DFT results

crystal & system & theory & remark & result \\
\hline
AlGaN2 (100) [Pmc2_1] [wurtzite (11-20)] on a Cu2ZnGeS4 (001) [I-42m] substrate & - & r²SCAN+rVV10 with HSE06 band edges & - & E$_{v}$(AlGaN$_{2}$) - E$_{v}$(Cu$_{2}$ZnGeS$_{4}$) -0.81 eV; E$_{c}$(AlGaN$_{2}$) - E$_{c}$(Cu$_{2}$ZnGeS$_{4}$) 1.91 eV \\
C2/m NbAs2(001) on Ia-3 La2O3(110) & - & r²SCAN+rVV10 & - & shortest distance across the interface 1.95 angstrom; interface dipole Δ 2.53 eV \\
Zr(0001) bonded to KBr(001) & - & r²SCAN+rVV10 with HSE06 band edges & - & Schottky barrier to the conduction band 1.20 eV \\
film of crystalline HfZrC$_{2}$ on a-HfO$_{2}$, interfacial oxygen 2 nm⁻² & - & r²SCAN with HSE06 band edges & a learned potential made the glass; doubtful & Schottky barrier to the valence band 4.533 eV \\
Cu(111) bonded to SnO$_{2}$(101) & - & r²SCAN+rVV10 & - & equilibrium interfacial distance d$_{0}$ 1.69 angstrom \\
hexagonal GaN(10$\bar{1}$0) covered by orthorhombic Cs$_{2}$P$_{3}$(001) & - & r²SCAN+rVV10 & - & work per unit area to separate the interface into two free surfaces 0.29 J m-2; shortest distance across the interface 3.10 angstrom; interface dipole Δ -1.89 eV \\
GaAs$_{0.625}$Sb$_{0.375}$/AlAs$_{0.6875}$Sb$_{0.3125}$ interface grown on GaAs$_{0.625}$Sb$_{0.375}$(110) & - & HSE06 with spin–orbit coupling & - & E$_{c}$(AlAs$_{0.6875}$Sb$_{0.3125}$) - E$_{c}$(GaAs$_{0.625}$Sb$_{0.375}$) 0.334 eV; E$_{v}$(GaAs$_{0.625}$Sb$_{0.375}$) - E$_{v}$(AlAs$_{0.6875}$Sb$_{0.3125}$) 0.512 eV; calculated energy gap of GaAs$_{0.625}$Sb$_{0.375}$ 0.757 eV; calculated energy gap of AlAs$_{0.6875}$Sb$_{0.3125}$ 1.603 eV \\
film of crystalline NbAlN$_{2}$ on a-HfO$_{2}$, interfacial oxygen 7 nm⁻² & - & r²SCAN with HSE06 band edges & a learned potential made the glass; doubtful & Schottky barrier to the valence band 3.411 eV \\
Fd-3m ZrMo2(111) on P-3m1 La2O3(0001) & - & r²SCAN+rVV10 & - & shortest distance across the interface 2.05 angstrom; interface dipole Δ 2.40 eV \\
cubic GaSb(100) covered by tetragonal Ba$_{4}$Sb$_{2}$O(001) & - & r²SCAN+rVV10 & - & work per unit area to separate the interface into two free surfaces 0.76 J m-2; shortest distance across the interface 2.65 angstrom; interface dipole Δ -1.34 eV \\
polar orthorhombic ZrO$_{2}$(110)/cubic HfO$_{2}$(110) interface & - & r²SCAN+rVV10 with HSE06 band edges & - & E$_{v}$(ZrO$_{2}$) - E$_{v}$(HfO$_{2}$) -0.47 eV; E$_{c}$(ZrO$_{2}$) - E$_{c}$(HfO$_{2}$) -0.40 eV \\
cubic RbCl(110) covered by hexagonal Ti$_{2}$AlC(0001) & - & r²SCAN+rVV10 & - & shortest distance across the interface 2.52 angstrom; interface dipole Δ 3.53 eV \\
film of crystalline Ti$_{3}$Al on a-HfO$_{2}$, interfacial oxygen 4.5 nm⁻² & - & r²SCAN with HSE06 band edges & a learned potential made the glass; doubtful & Schottky barrier to the valence band 4.253 eV \\
chalcopyrite CuAlTe$_{2}$(001)/cubic InP(100) interface, lattice match 2 & - & r²SCAN+rVV10 & not checked against measurements & E$_{v}$(CuAlTe$_{2}$) - E$_{v}$(InP) 0.98 eV; E$_{c}$(CuAlTe$_{2}$) - E$_{c}$(InP) 1.49 eV \\
a-Nb$_{0.8}$Hf$_{0.2}$O$_{2.4}$ gate dielectric on Ge & - & dielectric-dependent PBE0 & a learned potential made the glass; this method failed its lab check & calculated dielectric film band gap (E$_{g}$) 5.138 eV \\
film of crystalline Mo$_{3}$Tc on a-ZrO$_{2}$, interfacial oxygen 2 nm⁻² & - & r²SCAN with HSE06 band edges & a learned potential made the glass; doubtful & Schottky barrier to the valence band 3.749 eV \\
film of YNi$_{5}$ on 4H-SiC(000$\bar{1}$) & - & DFT-r2SCAN & - & interfacial energy γ 1.09 J m-2 \\
film of Sc$_{3}$Si$_{5}$ on Si(110), with C segregated at the interface & - & DFT-r2SCAN & - & interfacial energy γ 1.04 J m-2 \\
orthorhombic Si$_{2}$N$_{2}$O(110) covered by rhombohedral Bi$_{2}$Se$_{3}$(0001) & - & r²SCAN+rVV10 & - & work per unit area to separate the interface into two free surfaces 0.48 J m-2; shortest distance across the interface 2.48 angstrom; interface dipole Δ -1.17 eV \\
Ni(111) bonded to RuO$_{2}$(100) & - & r²SCAN+rVV10 & - & reversible work per unit area to separate the interface into two free surfaces 2.55 J m-2; metal–substrate work of adhesion W$_{a}$ (not exceeding 2σ_metal) 2.55 J m-2; Young–Dupré contact angle 88 degrees; equilibrium interfacial distance d$_{0}$ 1.40 angstrom \\
F-43m CuI(110) on P-4m2 AlInAs2(100) [zincblende (110)] & - & r²SCAN+rVV10 with dielectric-dependent hybrid r²SCAN band edges & not checked against measurements & E$_{v}$(CuI) - E$_{v}$(AlInAs$_{2}$) -0.36 eV; E$_{c}$(CuI) - E$_{c}$(AlInAs$_{2}$) 0.98 eV \\
tetragonal Bi$_{2}$O$_{2}$Se(103) covered by mullite-type Bi$_{2}$Al$_{4}$O$_{9}$(100) & - & r²SCAN+rVV10 & - & work per unit area to separate the interface into two free surfaces 0.41 J m-2; shortest distance across the interface 2.16 angstrom; interface dipole Δ -0.53 eV \\
In$_{0.25}$Ga$_{0.75}$N/GaN(0001) heterojunction with an interfacial Cu interstitial & at a coverage of 2.85 × 10¹⁴ atoms cm⁻² & DFT-HSE06 & - & energy of segregation to the interface from within GaN -0.44 eV; energy of segregation to the interface from within In$_{0.25}$Ga$_{0.75}$N 0.05 eV; solute energy within In$_{0.25}$Ga$_{0.75}$N referenced to that within GaN -0.48 eV \\
film of crystalline W$_{3}$Ir on a-HfSiO$_{4}$, interfacial oxygen 7 nm⁻² & - & r²SCAN with HSE06 band edges & a learned potential made the glass; doubtful & Schottky barrier to the valence band 3.141 eV \\
ε-GaSe(0001)/hexagonal WSe$_{2}$(0001) interface & - & DFT-HSE06 & this method missed its lab check & E$_{v}$(GaSe) - E$_{v}$(WSe$_{2}$) -0.40 eV; E$_{c}$(GaSe) - E$_{c}$(WSe$_{2}$) -0.01 eV \\
Cm AlGa3N4(010) [wurtzite (11-20)] on R3m BaTiO3(11-20) & - & r²SCAN+rVV10 with HSE06 band edges & - & E$_{v}$(AlGa$_{3}$N$_{4}$) - E$_{v}$(BaTiO$_{3}$) 1.40 eV; E$_{c}$(AlGa$_{3}$N$_{4}$) - E$_{c}$(BaTiO$_{3}$) 1.46 eV \\
hexagonal LaGa$_{2}$(0001) contact to rhombohedral CrBr$_{3}$(0001) & - & r²SCAN+rVV10 with HSE06 band edges & this method failed a lab check: a barrier's change between two metals on one substrate & Schottky barrier to the conduction band 1.07 eV; Schottky barrier to the valence band 1.93 eV \\
film of Y$_{3}$Si$_{5}$ on Si(111), with Pt segregated at the interface & - & r²SCAN with HSE06 band edges & this method failed its lab check & Schottky barrier to the conduction band 0.13 eV; Schottky barrier to the valence band 0.99 eV \\
hexagonal Ta$_{4}$AlC$_{3}$(0001) contact to cubic CuI(111)A & - & r²SCAN+rVV10 with HSE06 band edges & this method failed a lab check: a barrier's change between two metals on one substrate & Schottky barrier to the conduction band 1.10 eV; Schottky barrier to the valence band 1.45 eV \\
tetragonal CdSiAs$_{2}$(101) covered by hexagonal InGaO$_{3}$(11$\bar{2}$0) & - & r²SCAN+rVV10 & - & work per unit area to separate the interface into two free surfaces 0.75 J m-2; shortest distance across the interface 1.86 angstrom; interface dipole Δ -0.55 eV \\
amorphous SiO$_{2}$/largely crystalline HfO$_{2}$ with a mixed oxide layer of 50% Sr and 50% Ti & - & r²SCAN with HSE06's opening & a learned potential made the glass & calculated energy gap of the slab 4.408 eV \\
Rh(111) bonded to CaF$_{2}$(111) & - & r²SCAN+rVV10 with HSE06 band edges & - & Schottky barrier to the conduction band 4.12 eV \\